Simulation summary

Formula & Space group & Case & Method & Remark & Calculated E$_g$ [eV] \\
\hline
In$_2$CoSiO$_6$ & R3 & in the unit cell of CoIn$_2$GeO$_6$ & HSE06 & - & 2.95 \\
TaVSiC$_3$ & P3m1 & uniaxial [1$\bar{1}$00] strain of -0.5% & HSE06 & - & 0.00 \\
CH$_2$ClI & Pna2$_1$ & - & r²SCAN+rVV10 & doubtful: it relaxed to a cell whose proportions differ from the given one's by over 8% & 3.83 \\
C22H18B2 & P21/c & at 4 GPa & TASK & - & 2.38 \\